DFT results

Formula	Space group	Case	Method	Remark	Result
(101)-oriented α-cristobalite SiO₂ with 4.9 single surface silanol groups per square nanometer	-	etch step (*O)3SiF + CF2(g) → (*O)2SiF-CF2-*O (CF2 inserting into the Si-O back bond), 1.63 nm² cell	transition-state theory on HSE06-D3(BJ)//r²SCAN+rVV10 with a CCSD(T) cluster correction	r2SCAN+rVV10 missed its lab check on barriers	log10 of the elementary-step rate per free surface site in s⁻¹ from the gas at p = 1 Torr and T = 25 °C -12.7; log10 of the elementary-step rate per free surface site in s⁻¹ from the gas at p = 1 Torr and T = 250 °C -6.9; log10 of the elementary-step rate per free surface site in s⁻¹ from the gas at p = 1 Torr and T = 600 °C -3.6; log10 of the rate constant in s⁻¹ for passage from the adsorbed state through the TS at 25 °C -7.9; log10 of the rate constant in s⁻¹ for passage from the adsorbed state through the TS at 250 °C 0.3; log10 of the rate constant in s⁻¹ for passage from the adsorbed state through the TS at 600 °C 4.6
Nb3Al2N	P4132	r2SCAN structure	PBEsol	-	average Fermi velocity 2.57 ×10⁵ m/s
4H-SiC	P6₃mc	hydrogen-nitrogen pair (Hᵢ–Nᵢ), in its lowest form at each charge	DD-r²SCAN	not checked against measurements	relaxation volume in charge state +1 with the Fermi level at the valence band maximum 11.9 Å3; relaxation volume in charge state +1 with the Fermi level at the conduction band minimum 12.4 Å3; dE_f/dε_∥ ((001) biaxial strain, tension positive, charge state +1, EF = E_VBM) -368 meV/%; strain derivative of the defect formation energy for uniaxial stress along [100] (tensile strain positive), charge state +1, EF at the VBM, minimum over defect orientations -188 meV/%; formation energy change per unit tensile strain under [100] uniaxial stress, highest value over orientations, q = +1, EF at the valence band maximum -65 meV/%
surface-chlorinated monoclinic HfO₂(-111) (Cl coverage: 9.2 atoms/nm²)	-	reaction Hf(NMe2)4* → Hf vacancy + Hf(NMe2)4(g) at a top Hf atom (originally bonded to 4 O and 3 Cl), 1.31 nm² cell	ωB97M-V//r²SCAN+rVV10	not checked against measurements; a state may be metastable; includes the strain of a crowded layer; may include a rearrangement of the surface	energy cost of releasing the etch product from the surface into the gas phase 1.04 eV
reaction Ru(PhEt)(chd)* → Ru(chd)* + PhEt* on Ru(0001) precovered with 5.0 H per nm²	-	1.59 nm² cell, PhEt: ethylbenzene, chd: 1,3-cyclohexadiene	rev-vdW-DF2	this method missed its lab check on clean surfaces' barriers; the search may have missed a lower arrangement of the layer; the path may rise further; any barrier to entering the layer is left out; only an estimate, as no saddle converged	ETS − E(gas-phase reactant) -0.89 eV
H interstitial near the amorphous HfO₂/amorphous InGaZnO₄ interface	-	1.3 Å into the amorphous HfO2 from interface 1, bonded to 1 O at charge +1, bonded to 2 Hf at charge -1	r²SCAN	one site in one model; shallow levels aren't counted	most stable charge state over the full EF range of the a-InGaZnO₄ bandgap 1 e
Y in place of Hf paired with a vacancy of O at the head-to-tail 90° domain wall on (011) in polar orthorhombic (Pca21) HfO2	-	a twin that exchanges b and c, by the operation (a,c,b), charge +1, defect at (0, 0, 0) and (0.25, -0.25, -0.25) of the non-polar parent's cell, 3-fold O site, one defect per 74 Å² of wall, wall moving with oxygen staying in its cation tetrahedron	r²SCAN on r²SCAN+rVV10 geometries	not checked against measurements; the periodic cell distorts the wall's potential step; the wall slides freely from some places; only estimated from the clean wall's barrier; uncorrected for its images' field, which can attract the wall	overall migration barrier of the domain wall past the defect in the easier direction 0.730 eV; Ea for domain-wall motion past the defect (overall, hard direction) 0.731 eV
Ni(CH3CH(CH3)NCHCNCH(CH3)CH3) adsorbed on Si-terminated NiSi2(111)	-	-	r²SCAN+rVV10//rev-vdW-DF2	the same calculation in rev-vdW-DF2 missed its lab check	formation energy relative to Ni(s), CH₄(g), NH₃(g) and H₂(g) 7.36 eV
unfunctionalized (0001) face of hexagonal La₂O₃	-	N atom (in C6H18HfN3; bonded to 2 C and Hf, and to La of the surface) of the adsorbed product of the step Hf(NMe2)4 → Hf(NMe2)3* + NMe2*, coverage 0.83 per nm²	PBEsol ΔSCF on r²SCAN+rVV10 geometries	not checked against measurements; the product may have lower forms; a little less sure, as it converged slowly	N 1s core-level shift with respect to N bound to 2 C and Hf in gas-phase Hf(NMe2)4 -0.91 eV
a 5-atom Ru cluster on bare IrO2(110)	-	unreacted with the surface	PBEsol	the same calculation in r2SCAN+rVV10 missed its lab check; may include a change of the surface itself; the thin slab distorts	energy of the heaped or upright form less the flat-lying form -0.76 eV
OH-terminated disordered RuO₂ layer on Ru(0001) at 3.8 OH/nm², modelling native ruthenium oxide	-	reaction HfCl4 → HfCl3* + Cl* at a full inhibitor layer of acetylacetone (enol) (bound by Hacac + OH* → C5H7O2* + H2O; 2.5 per nm²), 1.57 nm² cell	rev-vdW-DF2//r²SCAN+rVV10	not checked against measurements; its electronic state is in doubt; one patch of a glass that a learned potential made	transition-state energy relative to the separated reactants -0.44 eV; activation energy from the adsorbed state 1.00 eV; inhibitor-induced shift in transition-state energy (inhibited minus uninhibited surface, each at its best site) 1.21 eV; energy of the adsorbed products relative to the separated reactants -1.25 eV
melt-quenched amorphous InGaZnO₄ (quench rate 3 K/ps)	-	O atom (bonded to 1 In, 1 Ga and 2 Zn; 3.55 Å from the defect) at interstitial H (charge +1; as a hydroxyl; nearest metals Zn at 2.6 Å, Ga at 2.6 Å, Zn at 2.7 Å, In at 2.8 Å and In at 3.2 Å)	HSE06 on r²SCAN geometries	such values missed their lab check; a learned potential made the glass; includes a lasting rearrangement of the glass	oxygen-17 quadrupolar coupling C_Q 3.57 MHz
gas-phase reaction Si(NMe2)3(NiPr2) → Si(NHiPr)(NMe2)3 + propene	-	-	transition-state theory on ωB97M(2)//PBE0-D3(BJ)	not checked against measurements	log10 k∞ (s⁻¹) at 200 °C -19.5; log10 k∞ (s⁻¹) at 300 °C -13.8; log10 k∞ (s⁻¹) at 400 °C -9.8
MoO₂Cl₂ bound to the (001) face of β-Mo₂N terminated by both molybdenum and nitrogen	-	-	RPBE//rev-vdW-DF2	the same calculation in rev-vdW-DF2 missed its lab check	ΔE_ads (negative for stable adsorption) -3.59 eV; formation energy relative to Mo(s), HCl(g), H₂O(g) and H₂(g) -4.33 eV
gas-phase reaction SnH3(NMe2) → SnH4 + MeN=CH2	-	-	transition-state theory on PBE0-D3(BJ)	not checked against measurements	log10 k∞ (s⁻¹) at 200 °C -15.2; log10 k∞ (s⁻¹) at 300 °C -10.2; log10 k∞ (s⁻¹) at 400 °C -6.7
Li₂AuBi	F-43m	r2SCAN structure	r²SCAN + SOC	the lattice has imaginary phonons at 295 K in one or more functionals	G/A (ballistic) across (001) 0.109 ×10¹⁵ S/m²; G/A (ballistic) across (110) 0.110 ×10¹⁵ S/m²; G/A (ballistic) across (111) 0.113 ×10¹⁵ S/m²
the aqueous equilibrium [Ru(C6H4O2)(H2O)4]⁺ ⇌ [Ru(C6H4O2)(OH)(H2O)3] + H⁺	-	ligand, in any protonation state: catecholate	PBE0-D3(BJ)/SMD//B3LYP-D4 with no outer waters and a literature proton hydration energy	the same calculation in ωB97M-V/SMD missed its lab check; the method's mean absolute error on like measurements is 4.1 log units	−log₁₀ Ka (T = 25 °C) 3.9
amorphous Ga-Zn oxide (Ga:Zn = 1:1)	-	O atom (bonded to 1 Ga and 3 Zn; 2.82 Å from the defect) at interstitial H (charge -1; as H on metal; nearest metals Ga at 1.6 Å, Zn at 2.4 Å, Ga at 3.0 Å, Ga at 3.2 Å and Zn at 3.3 Å)	LAK on r²SCAN geometries	such values missed their lab check; a learned potential made the glass; usually not the lowest form at this charge	oxygen-17 quadrupolar coupling C_Q 2.84 MHz
gas-phase reaction PEt3 + H2O → PEt2(OH) + C2H6	-	-	ωB97M-V//PBE0-D3(BJ)	not checked against measurements	molar enthalpy of reaction, Δ_rH_m, at 298 K -40.8 kJ mol⁻¹; Gibbs free energy of reaction at 298 K and 1 bar -43 kJ mol⁻¹; Gibbs free energy of reaction at 500 K and 1 bar -45 kJ mol⁻¹; Gibbs free energy of reaction at 700 K and 1 bar -47 kJ mol⁻¹
gaseous Ru(iPrCp)2	-	name: bis(isopropylcyclopentadienyl)ruthenium	ωB97M-V//ωB97X-D3(BJ)	-	vertical ionization energy 7.06 eV
the reaction RhH(PF3)4* → Rh(PF3)4* + H* on Al/Rh-terminated RhAl(110)	-	-	optB88-vdW//rev-vdW-DF2	the same calculation in rev-vdW-DF2 missed its lab check; further bonds break past the saddle	activation energy from the adsorbed reactant 0.27 eV; ETS − E(gas-phase reactant) -0.51 eV
gaseous PCl2(NHtBu)	-	name: (tert-butylamino)dichlorophosphine	B2GP-PLYP-D3(BJ)//ωB97X-D3(BJ)	not checked against measurements	vertical ionization energy 9.46 eV; adiabatic electron affinity EA_ad (anion fragments into a weakly bound complex) 1.11 eV; anion vertical detachment energy (anion consists of loosely bound fragments) 3.84 eV
a free-standing (001) film of 6 cation layers cut from polar orthorhombic (Pca21) ZrO2	-	polar axis c, with 2 H2O taken up on each face and 1 × (H⁺ taken off on the positive face and H⁺ added on the negative face) per 27 Å² cell	HSE06 on r²SCAN+rVV10 geometries	this method missed its lab check; sensitive to the arrangement of H; the k-mesh can miss a band edge	ionisation potential from the bulk valence band maximum at the positively polarised face 6.82 eV; IE from the bulk valence band edge (P⁻ face) 6.18 eV
gaseous BFI	-	name: fluoroiodoboron	ωB97X-D3(BJ)	-	zero-point energy EZP 0.136 eV
Ir	Fm-3m	open ledge with line direction [11-2] on the (111)-oriented surface, unreconstructed, one layer high	PBEsol	the same calculation in r2SCAN+rVV10 missed its lab check	step line energy normalized to that of the B step (close-packed, triangular microfacet) 1.26; formation energy per unit step length extrapolated to the non-interacting step limit from terrace widths between 5.4 and 13.6 Å 295.9 meV/Å
gaseous Fe(CO)3(NCMe)	-	name: (acetonitrile)tricarbonyliron	ωB97M-V without VV10//ωB97X-D3(BJ)	-	dipole moment μ 9.24 D
Si₃₀C₁₀O₅₅H₃₀ supercell representing OSG (SiCOH) with 1 terminal methyl per 3 Si	-	reaction Si-CH3 + HCl → Si-Cl + CH4 of one molecule with one Si-CH3 bond, lowest found in a search over such bonds	PBE0-D3(BJ) on r²SCAN+rVV10 geometries	barely checked against measurements; the glass is a bond-switching model; probably about 0.2 eV too low, to judge by coupled cluster on molecules	barrier height ΔE‡ relative to the infinitely separated molecule and glass 1.59 eV
a-Si₃N₄ slab terminated by NH₂ (4.3 nm⁻²) and NH (4.3 nm⁻²)	-	reaction N-H* + CoCp(CO)2 → N-Co(CO)2* + CpH (CoCp(CO)2 = dicarbonyl(cyclopentadienyl)cobalt), 1.16 nm² cell	optB88-vdW//r²SCAN+rVV10	r2SCAN+rVV10 missed its lab check on barriers; its edge-sharing tetrahedra may be unusually reactive; one patch of a glass that a learned potential made; the slab has a lower form	activation energy from the adsorbed state 1.63 eV; transition-state energy relative to the separated reactants 0.81 eV
one B atom on free-standing pristine hexagonal bilayer SiO2	-	at its deepest site	r²SCAN+rVV10	-	total spin magnetic moment 1 μ_B
clean Mo(110)	-	reaction MoO2Cl2 → MoO2Cl* + Cl* at a full inhibitor layer of butanal (bound by butanal → C4H7O* + ½ H2; 5.9 per nm²), 1.54 nm² cell, gas at 10 Pa	transition-state theory on r²SCAN+rVV10	not checked against measurements; from a constrained structure, not a true saddle; the adsorbed precursor is ionized, so this holds only at about one per cell; the inhibitors move aside, over an unknown barrier; with estimated vibrations	log10 of the first-order pre-exponential factor for reaction of the adsorbed species in s⁻¹ at 400 °C 11.5; log10 of the first-order rate constant for reaction of the adsorbed species, in s⁻¹, at 400 °C -1.2
gas-phase dissociative ionization e⁻ + InH2(OEt) → InH2 + OEt⁺ (rearranged) + 2 e⁻	-	-	CCSD(T)//ωB97X-D3(BJ)	not checked against measurements	0 K thermochemical limit for the reaction 9.75 eV
Pca2₁ ZrO₂ with 9.38% Zn on cation sites, compensated by vacancies on 4.69% of O sites	-	stress-free, one quasi-random Zr29Zn3O61 cell, single domain, axis 1 the long one and 3 along the polarization as counted from fluorite	PBEsol	not checked against measurements	e33 -0.93 C/m²; e31 -0.77 C/m²; e32 -1.29 C/m²; e15 -0.15 C/m²; e24 0.62 C/m²